DFT results

formula, symmetry, system, functional, remark, electron band mass [m_0]
Sn2OF2, "C2/m, no. 12", -2.25% uniaxial strain along [001], rev-vdW-DF2, -, 0.94
In2Ga3P4As, Imm2, "+1.6% biaxial strain in the (010) plane, other dimensions held", revPBE, -, 0.05
karrooite (MgTi2O5), Cmcm, -2% biaxial strain in the (100) plane, GFN1-xTB (tight binding), doubtful, 2.33
Mg2Pb3Se5, I4/mmm, -1.6% uniaxial strain along [100], optB88-vdW, -, 0.21
Pb2SnSe2Te, "I4mm, no. 107", -, GLLB-SC, -, 0.31
MoW3S8, "Imm2, no. 44", "-3% biaxial strain in the (010) plane, other dimensions held", DFT (LDA), doubtful, 0.40
Sb4S2TeSeI4, Pm, -, PBE+D3(BJ), -, 0.31
AlInGa2S6, R3, -1.5% uniaxial strain along [11-20], DFT (LDA), -, 0.12
MgTiO3, R-3, on the lattice of MgSnO3, DFT-PBE, doubtful, 3.43
Pb2HfTiO6, "Pmm2, no. 25", -, DFT-PBE, doubtful, 1.17
silver tetrathiophosphate (Ag3PS4), "Pmn2_1, no. 31", +2.4% biaxial strain in the (001) plane, DFT-PBEsol, -, 0.22
Sr2HfTiO6, "I4/m, no. 87", +2.4% biaxial strain in the (001) plane, DFT-PBEsol, -, 0.71
GaAl4P5, "Imm2, no. 44", at 0.5 GPa, DFT-PBEsol, doubtful, 0.32
magnesium orthosilicate (Mg2SiO4), "Fd-3m, no. 227", -, mBJ, -, 0.44
Rb2AgSbCl6, Fm-3m, +2.4% biaxial strain in the (111) plane, DFT (r2SCAN), -, 0.37
lead difluoride (PbF2), "Fm-3m, no. 225", -2.4% biaxial strain in the (001) plane, DFT-PBE, -, 0.70
hafnium germanate (HfGeO4), "Cmmm, no. 65", -, DFT-PBEsol, -, 0.33
WMo3S8, -, "two-dimensional crystal, +3% uniaxial strain along a shortest lattice vector", DFT-PBEsol, -, 0.40
MgZn2Se3, "Imm2, no. 44", -, mBJ, -, 0.22
barium manganite (BaMnO3), "R3m, no. 160", "+4.5% biaxial strain in the (0001) plane, other dimensions held", DFT-PBEsol, doubtful, 3.31
Hf2GeSiO8, "R3m, no. 160", -, DFT-PBE, -, 0.71
Ba2SrTi3O9, Pm, +2.4% biaxial strain in the (001) plane, DFT-PBEsol, -, 0.62
Mg2CdIn2SiO8, "Cm, no. 8", "+1.6% biaxial strain in the (001) plane, other dimensions held", DFT-PBE, -, 0.25
HfSi4C5, "R3m, no. 160", -, GFN1-xTB (tight binding), -, 3.10
Ge5SiN8, I-4, +1% biaxial strain in the (001) plane, DFT (LDA), -, 0.26
thorium germanate (ThGeO4), "I4_1/a, no. 88", +1.5% biaxial strain in the (001) plane, DFT (LDA), -, 0.55
Pb2CdBr6, "P3m1, no. 156", -, rev-vdW-DF2, -, 0.42
YAlN2, "C2/m, no. 12", -, DFT (LDA), -, 0.41
BaMg2P2, "P-3m1, no. 164", +2.25% biaxial strain in the (0001) plane, DFT (LDA), -, 0.38
Sn3Si2GeSe12, "P1, no. 1", -, DFT-PBE, doubtful, 0.37
MgZn4S5, "R3m, no. 160", +3% biaxial strain in the (0001) plane, DFT-PBE, -, 0.18
Sn3PO4F3, "R3, no. 146", "+1.6% uniaxial strain along [1-100], other dimensions held", DFT-PBE, doubtful, 0.84